First-principles data

[r2SCAN+rVV10] Zr₀.₇La₀.₃O₁.₃₅N₀.₃₄ glass (remark: a learned potential made the glass): density = 5.770 g/cm^3, elastic modulus (E) = 118 GPa, avg. CN of cations = 6.24, bond length (mean) = 2.256 Å, formation energy E_f = -3.26 eV/atom
[a learned potential] amorphous Si56La44 oxide: density = 4.240 g/cm^3, number of atoms per unit volume = 67.40 atoms/nm³, cation coordination number (average) = 5.429
[a learned potential] Al₂O₃-SiO₂-Ta₂O₅-Y₂O₃ glass (molar ratio 29.5:54.5:8.7:7.3): density = 3.499 g/cm^3, number of atoms per unit volume = 73.07 atoms/nm³, cation coordination number (average) = 4.539
[r2SCAN+rVV10] Se₃₅Te₂₉Ge₂₁Sb₁₅ glass (remark: a learned potential made the glass): density = 5.048 g/cm^3, elastic modulus (E) = 19.6 GPa, average coordination number = 2.64, bond length (mean) = 2.597 Å, formation energy E_f = -0.0958 eV/atom
[r2SCAN+rVV10] Ta₂O₅-WO₃ glass (molar ratio 57.5:42.5) (remark: a learned potential made the glass): density = 6.981 g/cm^3, elastic modulus (E) = 72.9 GPa, avg. CN of cations = 5.53, bond length (mean) = 1.928 Å, formation energy E_f = -2.78 eV/atom
[a learned potential] Se₆₄.₅As₂₄Si₁₁.₅ glass: density = 3.811 g/cm^3, number of atoms per unit volume = 31.81 atoms/nm³, average coordination number = 2.473
[r2SCAN+rVV10] amorphous Ti87Pb13 oxide (remark: a learned potential made the glass): density = 4.687 g/cm^3, elastic modulus (E) = 102 GPa, avg. CN of cations = 5.72, bond length (mean) = 2.042 Å, formation energy E_f = -3.13 eV/atom
[r2SCAN+rVV10] amorphous Al40Si30Y30 oxynitride with 45% N (remark: a learned potential made the glass): density = 3.822 g/cm^3, elastic modulus (E) = 149 GPa, avg. CN of cations = 4.75, bond length (mean) = 2.011 Å, formation energy E_f = -2.46 eV/atom
[r2SCAN+rVV10] Te₅₀S₃₅Si₁₀As₅ glass (remark: a learned potential made the glass): density = 4.243 g/cm^3, elastic modulus (E) = 15.2 GPa, average coordination number = 2.32, bond length (mean) = 2.471 Å, formation energy E_f = -0.125 eV/atom
[r2SCAN+rVV10] SiO₂-La₂O₃-TiO₂ glass (molar ratio 68.3:22:9.8) (remark: a learned potential made the glass): density = 4.092 g/cm^3, elastic modulus (E) = 70.6 GPa, avg. CN of cations = 5.26, bond length (mean) = 2.098 Å, formation energy E_f = -3.31 eV/atom
[r2SCAN] glassy Zr₅₀B₃₅Ir₁₅ (remark: a learned potential made the glass): density = 8.213 g/cm^3, average coordination number = 11.1, bond length (mean) = 2.796 Å, formation energy E_f = -0.524 eV/atom
[r2SCAN+rVV10] ZrO₂-Bi₂O₃-TiO₂ glass (molar ratio 62.1:24.2:13.7) (remark: a learned potential made the glass): density = 6.661 g/cm^3, elastic modulus (E) = 85.2 GPa, avg. CN of cations = 5.90, bond length (mean) = 2.175 Å, formation energy E_f = -2.79 eV/atom
[r2SCAN+rVV10] Ta₂O₅-Bi₂O₃-TiO₂ glass (molar ratio 44.1:25.4:30.5) (remark: a learned potential made the glass): density = 7.518 g/cm^3, elastic modulus (E) = 66.7 GPa, avg. CN of cations = 5.66, bond length (mean) = 2.075 Å, formation energy E_f = -2.69 eV/atom
[r2SCAN] amorphous Ni56Si23Mo21 (remark: a learned potential made the glass): density = 8.272 g/cm^3, average coordination number = 12.2, bond length (mean) = 2.561 Å, formation energy E_f = -0.224 eV/atom
[r2SCAN+rVV10] SiO₂-B₂O₃-ZrO₂ glass (molar ratio 67.1:22:11) (remark: a learned potential made the glass): density = 2.302 g/cm^3, elastic modulus (E) = 46.3 GPa, avg. CN of cations = 3.75, bond length (mean) = 1.595 Å, formation energy E_f = -2.87 eV/atom
[r2SCAN+rVV10] Si₂₈.₇B₄.₄Al₃.₇O₅₀.₆N₁₂.₆ glass (remark: a learned potential made the glass): density = 2.370 g/cm^3, elastic modulus (E) = 88.6 GPa, avg. CN of cations = 3.85, bond length (mean) = 1.638 Å, formation energy E_f = -2.48 eV/atom
[r2SCAN+rVV10] SiO₁.₂₄N₀.₅₁ glass (remark: a learned potential made the glass): density = 2.420 g/cm^3, elastic modulus (E) = 108 GPa, avg. CN of cations = 3.97, bond length (mean) = 1.663 Å, formation energy E_f = -2.28 eV/atom
[r2SCAN+rVV10] ZrO₂-HfO₂-La₂O₃ glass (molar ratio 56.5:30.5:13) (remark: a learned potential made the glass): density = 6.706 g/cm^3, elastic modulus (E) = 120 GPa, avg. CN of cations = 6.59, bond length (mean) = 2.226 Å, formation energy E_f = -3.72 eV/atom
[r2SCAN+rVV10] Se₃₆S₂₈Ga₂₅Si₁₁ glass (remark: a learned potential made the glass): density = 3.678 g/cm^3, elastic modulus (E) = 27.2 GPa, average coordination number = 2.96, bond length (mean) = 2.327 Å, formation energy E_f = -0.552 eV/atom
[r2SCAN+rVV10] B₂O₃-Y₂O₃-SiO₂-P₂O₅ glass (molar ratio 31:23.8:41.3:4) (remark: a learned potential made the glass): density = 3.396 g/cm^3, elastic modulus (E) = 80.1 GPa, avg. CN of cations = 4.56, bond length (mean) = 1.885 Å, formation energy E_f = -3.07 eV/atom
[r2SCAN+rVV10] As₅₀Te₃₄Sb₁₆ glass (remark: a learned potential made the glass): density = 5.456 g/cm^3, elastic modulus (E) = 23.1 GPa, average coordination number = 2.71, bond length (mean) = 2.659 Å, formation energy E_f = 0.0929 eV/atom
[r2SCAN+rVV10] ZnO-Al₂O₃-SiO₂-SnO₂ glass (molar ratio 56.7:11.1:21.1:11.1) (remark: a learned potential made the glass): density = 4.381 g/cm^3, elastic modulus (E) = 91.9 GPa, avg. CN of cations = 4.37, bond length (mean) = 1.895 Å, formation energy E_f = -2.25 eV/atom
[r2SCAN+rVV10] SiO₂-BaO glass (molar ratio 95:5) (remark: a learned potential made the glass): density = 2.481 g/cm^3, elastic modulus (E) = 69.8 GPa, avg. CN of cations = 4.18, bond length (mean) = 1.729 Å, formation energy E_f = -2.99 eV/atom
[r2SCAN+rVV10] SiO₂-B₂O₃ glass (molar ratio 72.6:27.4) (remark: a learned potential made the glass): density = 2.032 g/cm^3, elastic modulus (E) = 43.5 GPa, avg. CN of cations = 3.56, bond length (mean) = 1.527 Å, formation energy E_f = -2.79 eV/atom